{"formula": "NiMn₂Ti₃(PO₄)₆", "sg": "R3", "xc": "r2SCAN+U", "average Bader charge of Ni [e]": 1.47, "average Bader charge of Mn [e]": 1.64, "average Bader charge of Ti [e]": 2.49, "average Bader charge of P [e]": 3.90, "average Bader charge of O [e]": -1.48}
{"formula": "C₉H₉NNaO₇PS", "sg": "P1̄", "xc": "r2SCAN+SOC", "spin splitting of the valence band [meV]": 0.00, "k-linear spin-splitting coefficient of the valence band [eV Å]": 0.00, "spin splitting Δ_CB [meV]": 0.00, "spin-splitting strength α in the conduction band [eV Å]": 0.00}
{"formula": "Mg₂HfZr₂", "sg": "I4/mmm", "xc": "r2SCAN", "remark": "metallic, and in good metals electrons carry most of the heat", "B/G ratio": 1.68, "longitudinal wave speed c_L [km s⁻¹]": 4.53, "transverse sound velocity [km s⁻¹]": 2.61, "Debye velocity [km s⁻¹]": 2.90, "Debye temperature T_D [K]": 305, "minimum lattice thermal conductivity [W m-1 K-1]": 0.68}
{"formula": "Sr₂IrCuAl₄", "sg": "Amm2", "xc": "r2SCAN", "zz component of the Cu electric-field-gradient tensor in its principal axis system [×10²¹ V/m²]": -1.83, "electric field gradient asymmetry η at the copper nucleus": 0.63, "Cu quadrupolar coupling constant C_Q (absolute value) [MHz]": 9.73, "highest nuclear quadrupole resonance frequency of copper [MHz]": 5.18}
{"formula": "Rb2Ca2O3", "sg": "P21/c", "xc": "r2SCAN", "electron band mass [m_0]": 0.42}
{"formula": "CuCrHfS4", "sg": "Imma", "xc": "r2SCAN", "avg. spin mag. moment per Cr (own + induced) [Bohr magnetons]": 3}
{"formula": "Sc5PtAg4", "sg": "P4/mmm", "xc": "r2SCAN", "mean Bader basin volume V_Bader of Sc [Å3]": 11.7, "mean Bader basin volume V_Bader of Pt [Å3]": 27.6, "mean Bader basin volume V_Bader of Ag [Å3]": 27.1}
{"formula": "CrRh₅Pt₂", "sg": "I4/mmm", "xc": "r2SCAN", "absolute local spin moment on Cr including SOC [Bohr magnetons]": 2.52, "absolute local spin moment on Rh including SOC [Bohr magnetons]": 0.35, "absolute local spin moment on Pt including SOC [Bohr magnetons]": 0.20, "total spin magnetic moment with spin-orbit coupling [μB per formula unit]": 0.53}
{"formula": "K₃Ir₂H₉", "sg": "P6₃/mmc", "xc": "r2SCAN+SOC", "E_g (r2SCAN+SOC) [eV]": 2.45}
{"formula": "Zr₂NiAl₃", "sg": "R3̄m", "xc": "r2SCAN", "zz component of the Zr electric-field-gradient tensor in its principal axis system [×10²¹ V/m²]": -2.09, "electric field gradient asymmetry η at the zirconium nucleus": 0.00, "Zr quadrupolar coupling constant C_Q (absolute value) [MHz]": 8.90, "highest nuclear quadrupole resonance frequency of zirconium [MHz]": 2.67, "zz component of the Ni electric-field-gradient tensor in its principal axis system [×10²¹ V/m²]": 1.85, "electric field gradient asymmetry η at the nickel nucleus": 0.00}
{"formula": "Zr₂CoRu", "sg": "P4/mmm", "xc": "r2SCAN", "atomic volume [Å3/atom]": 16.9}
{"formula": "Sr2GaAl3", "sg": "Pmm2", "xc": "r2SCAN", "unscreened plasma energy of the conduction electrons [eV]": 3.62, "lowest unscreened intraband plasma energy over electric-field directions [eV]": 2.78, "lowest plasmon energy ħω_pl [eV]": 11.38, "LSPR quality factor −ε′/ε″ (λ = 633 nm)": 0.29, "solar absorptance of an opaque sample [%]": 52, "light transmittance τ_v of a 10 nm layer [%]": 48}
{"formula": "Zr₄GaSn", "sg": "P4/mcc", "xc": "r2SCAN", "Zr 4d PDOS at E_F (states/eV/Zr atom)": 0.92, "Ga 4s PDOS at E_F (states/eV/Ga atom)": 0.012, "Ga 4p PDOS at E_F (states/eV/Ga atom)": 0.35, "Sn 5s PDOS at E_F (states/eV/Sn atom)": 0.012, "Sn 5p PDOS at E_F (states/eV/Sn atom)": 0.15}
{"formula": "HoMg₂", "sg": "P6₃/mmc", "xc": "r2SCAN", "wavelength of the dip in R(λ) [nm]": 560, "dip reflectance [%]": 46}
{"formula": "BaRh2Al3", "sg": "Cmcm", "xc": "r2SCAN", "optical absorption per unit volume of a small spherical particle in water between 400 and 700 nm [μm²/μm³]": 23, "optical absorption per unit volume of a small spherical particle in water between 700 and 1350 nm [μm²/μm³]": 6.4}
{"formula": "Rb₂TiF₈", "sg": "C2/m", "xc": "r2SCAN", "E_form [eV per atom]": -2.86}
{"formula": "Ca₃Pt₈Ga", "sg": "R3m", "xc": "r2SCAN", "plasma energy [eV]": 3.75, "square root of the mean-square Fermi velocity [×10⁵ m/s]": 4.86, "bulk resistivity × electron mean free path [×10⁻¹⁶ Ω m²]": 18.2, "plasma frequency along the direction where it is lowest [eV]": 3.57, "highest plasma frequency ω_p in any direction [eV]": 3.84, "resistivity scaling figure of merit ρλ for the best axis [×10⁻¹⁶ Ω m²]": 17.3}
{"formula": "FeNi₃Zn₂", "sg": "P4/mmm", "xc": "r2SCAN", "total magnetic moment per atom [Bohr magnetons per atom]": 0.00}
{"formula": "VNiAl₂", "sg": "P4/mmm", "xc": "r2SCAN", "DOS at the Fermi level [per eV per atom]": 0.37}
{"formula": "Ta₂CrPt₉", "sg": "P4/mmm", "xc": "r2SCAN", "DOS at the Fermi level [per eV per atom]": 0.25}
{"formula": "CaGd₂O₄", "sg": "Pnma", "xc": "r2SCAN", "Gd 5d orbital occupancy per atom": 1.3, "mean energy of the filled gadolinium 5d states measured from the valence band edge [eV]": -2.20, "Gd 4f orbital occupancy per atom": 7.1, "mean energy of the filled gadolinium 4f states measured from the valence band edge [eV]": -1.99, "O 2p orbital occupancy per atom": 5.0, "mean energy of the filled oxygen 2p states measured from the valence band edge [eV]": -1.60}
{"formula": "BiBSe₃O₉", "sg": "P2₁/c", "xc": "r2SCAN", "E_form [eV per atom]": -1.22}
{"formula": "K₄NaCl₅", "sg": "R3̄m", "xc": "HSE06", "calculated E_g [eV]": 6.51}
{"formula": "YNiC₂", "sg": "Amm2", "xc": "r2SCAN", "optical absorption per unit volume of a small spherical particle in water between 400 and 700 nm [μm²/μm³]": 15, "optical absorption per unit volume of a small spherical particle in water between 700 and 1350 nm [μm²/μm³]": 7.6}